{"formula": "fluorinated monoclinic HfO2(001) surface with 7.6 bridging F atoms per nm²", "case": "F atom (bonded to Cl, and to Hf of the surface) of intact adsorbed ClF3, adsorbed at a surface density of 0.95 × 10¹⁴ per cm²", "xc": "r2SCAN ΔSCF on r2SCAN+rVV10 geometries", "remark": "not checked against measurements; one of several forms of this termination; the surface is metastable, as it has a lower form; at best metastable, as a reacted form is lower", "initial-state part of the F 1s shift (relative to F bonded to Cl in gaseous ClF3, 1.71 Å from its heavy neighbour) [eV]": 0.93}